Simulation summary

With r2SCAN, we obtain for an O atom (bonded to 1 In and 3 Zn; 3.67 Å from the defect) at interstitial H (charge +1; as a hydroxyl; nearest metals Zn at 2.2 Å, Zn at 2.3 Å, Zn at 2.5 Å, Zn at 2.8 Å and Zn at 2.9 Å) in amorphous indium zinc oxide with an atomic In:Zn ratio of 1:5 (remark: such values missed their lab check; a learned potential made the glass) a ¹⁷O quadrupolar coupling constant C_Q of 1.94 MHz and a quadrupolar asymmetry of 0.72.
With r²SCAN with semicore states, we obtain for an O atom (bonded to 2 In and 2 Ga at 1.90 to 2.27 Å) in amorphous oxide with a metal composition of In:Ga:Zn = 3:2:1 (undefected host, quenched structure no. 3) (remark: such values missed their lab check; a learned potential made the glass; the sign means little, as η is near 1) a ¹⁷O quadrupolar coupling constant C_Q of 3.11 MHz.
Calculations on an O atom (bonded to 3 In and 1 Ga; 3.09 Å from the defect) at an O vacancy (charge 0; the missing O was bonded to 2 In and 2 Ga; nearest metals Ga at 1.7 Å, In at 2.3 Å, Ga at 2.4 Å, In at 2.5 Å and Ga at 3.5 Å) in amorphous indium gallium oxide with an atomic In:Ga ratio of 3:1 with HSE06 on r²SCAN geometries (remark: such values missed their lab check; a learned potential made the glass; the structure isn't a minimum in HSE06; it may ionize in a larger cell) yield a ¹⁷O quadrupolar coupling constant C_Q of 3.02 MHz.
With LAK on r²SCAN geometries, we obtain for an O atom (bonded to 3 Ga; 2.39 Å from the defect) at an O vacancy holding one H (charge -1; as H on metal; the missing O was bonded to 1 In and 2 Ga; nearest metals Ga at 1.6 Å, Ga at 2.0 Å, In at 2.2 Å, Ga at 3.3 Å and Ga at 3.3 Å) in amorphous In-Ga oxide (In:Ga = 1:5) (remark: such values missed their lab check; a learned potential made the glass; metals trap two of the electrons, and in HSE06 such forms are almost never as stable as charge +1) a ¹⁷O quadrupolar coupling constant C_Q of 5.23 MHz.
Calculations on an O atom (bonded to 2 Ga and 1 Zn; 3.72 Å from the defect) at interstitial H (charge -1; as a hydroxyl; nearest metals Ga at 2.4 Å, Ga at 2.4 Å, In at 2.8 Å, Ga at 2.9 Å and Ga at 3.0 Å) in amorphous oxide with a metal composition of In:Ga:Zn = 1:2:1 with LAK on r²SCAN geometries (remark: such values missed their lab check; a learned potential made the glass; it may ionize in a larger cell; metals trap two of the electrons, and in HSE06 such forms are almost never as stable as charge +1; includes a lasting rearrangement of the glass) yield a ¹⁷O quadrupolar coupling constant C_Q of 5.48 MHz.
With r2SCAN, we obtain for an O atom (bonded to 4 In; 3.18 Å from the defect) at interstitial H (charge -1; as a hydroxyl; nearest metals Zn at 2.6 Å, In at 2.8 Å, Ga at 2.8 Å, In at 2.8 Å and Zn at 2.9 Å) in amorphous oxide with a metal composition of In:Ga:Zn = 3:1:2 (remark: such values missed their lab check; a learned potential made the glass; it may ionize in a larger cell; metals trap two of the electrons, and in HSE06 such forms are almost never as stable as charge +1) a ¹⁷O quadrupolar coupling constant C_Q of 3.45 MHz and a quadrupolar asymmetry of 0.55.
Calculations on an O atom (bonded to 2 In and 1 Ga; 2.83 Å from the defect) at an O vacancy holding two H (charge 0; as two H on metals; the missing O was bonded to 3 Ga; nearest metals Ga at 1.6 Å, Ga at 2.1 Å, Ga at 2.4 Å, In at 3.3 Å and Ga at 3.4 Å) in amorphous indium gallium oxide with an atomic In:Ga ratio of 1:1 with HSE06 on r²SCAN geometries (remark: such values missed their lab check; a learned potential made the glass; includes a lasting rearrangement of the glass; the sign means little, as η is near 1) yield a ¹⁷O quadrupolar coupling constant C_Q of 4.51 MHz.
With r²SCAN with semicore states, we obtain for an O atom (bonded to 2 In and 1 Zn at 1.95 to 2.15 Å) in amorphous In-Zn oxide (In:Zn = 5:1) (defect-free, quenched sample 7) (remark: such values missed their lab check; a learned potential made the glass) a ¹⁷O quadrupolar coupling constant C_Q of -3.29 MHz.
Calculations on an O atom (bonded to 2 In and 1 Zn; 3.11 Å from the defect) at an O vacancy holding one H (charge -1; as H on metal; the missing O was bonded to 4 Zn; nearest metals Zn at 1.7 Å, Zn at 1.7 Å, Zn at 1.9 Å, Zn at 2.3 Å and Zn at 3.2 Å) in amorphous indium zinc oxide with an atomic In:Zn ratio of 1:2 with r2SCAN (remark: such values missed their lab check; a learned potential made the glass; it may ionize in a larger cell; metals trap two of the electrons, and in HSE06 such forms are almost never as stable as charge +1) yield a ¹⁷O quadrupolar coupling constant C_Q of 5.21 MHz and a quadrupolar asymmetry of 0.25.
With r2SCAN, we obtain for an O atom (bonded to 3 Ga; 3.81 Å from the defect) at interstitial H (charge -1; as a hydroxyl; nearest metals Ga at 2.5 Å, Zn at 2.6 Å, Zn at 2.7 Å, Zn at 2.8 Å and Ga at 2.8 Å) in amorphous gallium zinc oxide with an atomic Ga:Zn ratio of 1:2 (remark: such values missed their lab check; a learned potential made the glass; metals trap two of the electrons, and in HSE06 such forms are almost never as stable as charge +1) a ¹⁷O quadrupolar coupling constant C_Q of 5.84 MHz and a quadrupolar asymmetry of 0.56.
Calculations on an O atom (bonded to 2 In and 1 Ga; 2.48 Å from the defect) at interstitial H (charge -1; as H on metal; nearest metals Ga at 1.6 Å, In at 1.9 Å, Ga at 2.9 Å, Ga at 3.3 Å and In at 3.6 Å) in amorphous indium gallium oxide with an atomic In:Ga ratio of 1:2 with r2SCAN (remark: such values missed their lab check; a learned potential made the glass; usually not the lowest form at this charge) yield a ¹⁷O quadrupolar coupling constant C_Q of 5.95 MHz and a quadrupolar asymmetry of 0.59.
With LAK on r²SCAN geometries, we obtain for an O atom (bonded to 1 In, 1 Ga and 1 Zn; 2.80 Å from the defect) at an O vacancy holding two H (charge +2; as one H on metal and a hydroxyl; the missing O was bonded to 4 In; nearest metals In at 2.1 Å, In at 2.3 Å, In at 2.5 Å, In at 2.6 Å and Ga at 3.3 Å) in amorphous oxide with a metal composition of In:Ga:Zn = 4:1:1 (remark: such values missed their lab check; a learned potential made the glass) a ¹⁷O quadrupolar coupling constant C_Q of 4.30 MHz.
With LAK on r²SCAN geometries, we obtain for an O atom (bonded to 1 In and 3 Ga; to 1 In and 2 Ga without the defect; 2.55 Å from the defect) at an O vacancy with one H 5.5 Å away (charge +1; as H on metal; the missing O was bonded to 1 In and 2 Ga; the metals nearest to the vacant site are Ga at 1.8 Å, Ga at 2.1 Å, In at 2.3 Å, Ga at 2.8 Å and Ga at 3.3 Å) in amorphous oxide with a metal composition of In:Ga:Zn = 2:3:1 (remark: such values missed their lab check; a learned potential made the glass) a ¹⁷O quadrupolar coupling constant C_Q of -2.16 MHz.
With LAK on r²SCAN geometries, we obtain for an O atom (bonded to 2 In and 2 Zn; 3.06 Å from the defect) at an O vacancy holding one H (charge +1; as H on metal; the missing O was bonded to 4 Zn; nearest metals Zn at 1.9 Å, Zn at 1.9 Å, Zn at 1.9 Å, Zn at 2.2 Å and Ga at 3.4 Å) in amorphous oxide with a metal composition of In:Ga:Zn = 5:1:6 (remark: such values missed their lab check; a learned potential made the glass; the sign means little, as η is near 1) a ¹⁷O quadrupolar coupling constant C_Q of -1.28 MHz.
Calculations on an O atom (neighbours Ga at 1.89 Å (which has 4 O), Ga at 1.96 Å (4 O), Ga at 1.98 Å (4 O), Zn at 2.19 Å (4 O); 3.83 Å from the defect) at an O vacancy (charge +2; the missing O was bonded to 3 Ga; nearest metals Ga at 2.4 Å, Ga at 2.8 Å, Ga at 2.9 Å, Ga at 3.2 Å and Ga at 3.3 Å) in amorphous In-Ga-Zn oxide (In:Ga:Zn = 1:4:1) with LAK on r²SCAN geometries (remark: such values missed their lab check; a learned potential made the glass; includes a lasting rearrangement of the glass) yield a ¹⁷O quadrupolar coupling constant C_Q of 3.33 MHz and a quadrupolar asymmetry of 0.32.
With r2SCAN, we obtain for an O atom (bonded to 1 In, 1 Ga and 1 Zn; 3.81 Å from the defect) at an O vacancy with one H 2.7 Å away (charge -1; as H on metal; the missing O was bonded to 1 In and 3 Zn; the metals nearest to the vacant site are In at 1.4 Å, Zn at 2.2 Å, Zn at 2.4 Å, Zn at 3.0 Å and In at 3.2 Å) in amorphous InGaZnO4 (remark: such values missed their lab check; a learned potential made the glass; metals trap two of the electrons, and in HSE06 such forms are almost never as stable as charge +1; includes a lasting rearrangement of the glass; the sign means little, as η is near 1) a ¹⁷O quadrupolar coupling constant C_Q of 4.25 MHz and a quadrupolar asymmetry of 0.98.
Calculations on an O atom (bonded to 4 In; to 3 In and 1 Zn without the defect; 2.11 Å from the defect) at an O vacancy holding one H (charge -1; as H on metal; the missing O was bonded to 2 In and 2 Zn; nearest metals Zn at 2.1 Å, Zn at 2.2 Å, In at 2.5 Å, In at 2.5 Å and In at 3.2 Å) in amorphous indium zinc oxide with an atomic In:Zn ratio of 2:1 with LAK on r²SCAN geometries (remark: such values missed their lab check; a learned potential made the glass; the structure isn't a minimum in HSE06; it may ionize in a larger cell; metals trap two of the electrons, and in HSE06 such forms are almost never as stable as charge +1; includes a lasting rearrangement of the glass) yield a ¹⁷O quadrupolar coupling constant C_Q of 4.81 MHz.
With r2SCAN, we obtain for an O atom (bonded to 1 In, 1 Ga and 2 Zn; to 2 In and 2 Zn without the defect; 3.79 Å from the defect) at an O vacancy (charge +2; the missing O was bonded to 1 In and 3 Zn; nearest metals Zn at 1.9 Å, Zn at 2.1 Å, In at 2.5 Å, Zn at 2.6 Å and Zn at 3.1 Å) in amorphous oxide with a metal composition of In:Ga:Zn = 2:1:3 (remark: such values missed their lab check; a learned potential made the glass) a ¹⁷O quadrupolar coupling constant C_Q of -2.36 MHz and a quadrupolar asymmetry of 0.50.
With LAK on r²SCAN geometries, we obtain for an O atom (bonded to 3 In and 1 Ga; 2.81 Å from the defect) at an O vacancy holding one H (charge +1; as H on metal; the missing O was bonded to 4 In; nearest metals In at 2.1 Å, In at 2.2 Å, In at 2.6 Å, In at 2.6 Å and In at 3.7 Å) in amorphous oxide with a metal composition of In:Ga:Zn = 3:1:1 (remark: such values missed their lab check; a learned potential made the glass) a ¹⁷O quadrupolar coupling constant C_Q of -2.76 MHz.
With r²SCAN with semicore states, we obtain for an O atom (bonded to 1 In and 3 Zn at 1.95 to 2.12 Å) (the lower in coupling of 2 such) in amorphous indium zinc oxide with an atomic In:Zn ratio of 1:3 (undefected host, quenched structure no. 6) (remark: such values missed their lab check; a learned potential made the glass) a ¹⁷O quadrupolar coupling constant C_Q of -2.62 MHz.
Calculations on an O atom (bonded to 2 Ga; to 3 Ga without the defect; 2.70 Å from the defect) at an O vacancy (charge 0; the missing O was bonded to 3 Ga; nearest metals Ga at 1.5 Å, Ga at 1.8 Å, Ga at 2.4 Å, Zn at 3.2 Å and Ga at 3.5 Å) in amorphous gallium zinc oxide with an atomic Ga:Zn ratio of 5:1 with LAK on r²SCAN geometries (remark: such values missed their lab check; a learned potential made the glass) yield a ¹⁷O quadrupolar coupling constant C_Q of 5.44 MHz.
With r2SCAN, we obtain for an O atom (of a hydroxyl; neighbours Ga at 1.89 Å (which has 4 O), Ga at 2.15 Å (5 O); H at 0.999 Å; 1.0 Å from the defect) at interstitial H (charge +1; as a hydroxyl; nearest metals Ga at 2.4 Å, Zn at 2.6 Å, Zn at 2.6 Å, Ga at 2.6 Å and Zn at 2.7 Å) in amorphous Ga-Zn oxide (Ga:Zn = 1:1) (remark: such values missed their lab check; a learned potential made the glass) a ¹⁷O quadrupolar coupling constant C_Q of 6.53 MHz and a quadrupolar asymmetry of 0.24.
Calculations on an O atom (bonded to 3 Ga at 1.85 to 1.95 Å) (the highest in coupling of 4 such) in Ga2O3 in the amorphous state (undefected host, quenched structure no. 7) with r²SCAN with semicore states (remark: such values missed their lab check; a learned potential made the glass) yield a ¹⁷O quadrupolar coupling constant C_Q of 5.88 MHz.
With r2SCAN, we obtain for an O atom (bonded to 1 Ga and 3 Zn; 3.26 Å from the defect) at interstitial H (charge -1; as a hydroxyl; nearest metals Zn at 2.6 Å, Zn at 2.6 Å, Zn at 2.6 Å, Ga at 2.7 Å and Zn at 2.7 Å) in amorphous oxide with a metal composition of In:Ga:Zn = 1:3:6 (remark: such values missed their lab check; a learned potential made the glass; metals trap two of the electrons, and in HSE06 such forms are almost never as stable as charge +1; includes a lasting rearrangement of the glass) a ¹⁷O quadrupolar coupling constant C_Q of 1.18 MHz and a quadrupolar asymmetry of 0.75.